Mo3ReBe8 (P3m1); r2SCAN; DOS(EF) (with SOC) 0.22 per eV per atom
LaCoSeO6 (P312, No. 149); r2SCAN+U shifted to the HSE06 gap; ordinary index no at 589 nm (E ⊥ c) 2.11; refractive index along the c axis at 589 nm 2.04
MnCoRhSb (F-43m, No. 216); r2SCAN; Im ε_inter at ħω = 0.5 eV 20; Im ε_inter at ħω = 0.75 eV 5.0; Im ε_inter at ħω = 1 eV 2.1; Im ε_inter at ħω = 1.25 eV 2.8; Im ε_inter at ħω = 1.5 eV 3.9; Im ε_inter at ħω = 2 eV 12
Ca2Mg3Ni2 (C2/m, No. 12); r2SCAN; width of the hyperbolic region 0.00 eV; ⟨ε2^inter⟩ (800–2500 nm) 34
Y3PdCu2 (Cmmm, No. 65); r2SCAN; average Bader charge of Y 1.56 e; average Bader charge of Pd -1.79 e; average Bader charge of Cu -1.44 e
La2Pt6SnSi (Pmmn), 119Sn Mössbauer spectrum; r2SCAN; δ(Sn) relative to CaSnO3 or SnO2 1.56 mm/s; tin quadrupole splitting Δ -0.53 mm/s; Sn-site Vzz 6.24 ×10²¹ V/m²; asymmetry parameter of the electric field gradient at Sn 0.37
MgNi3Si6 (R-3m, No. 166); r2SCAN; electron occupation of the 3d subshell per nickel atom 8.9; occupied Ni 3d band centre relative to EF -3.64 eV; electron occupation of the 3p subshell per silicon atom 3.0; occupied Si 3p band centre relative to EF -4.67 eV
Zr8Co2Rh (C2/m, No. 12); r2SCAN; Im ε_inter at ħω = 0.5 eV 66; Im ε_inter at ħω = 0.75 eV 59; Im ε_inter at ħω = 1 eV 46; Im ε_inter at ħω = 1.25 eV 39; Im ε_inter at ħω = 1.5 eV 34; Im ε_inter at ħω = 2 eV 24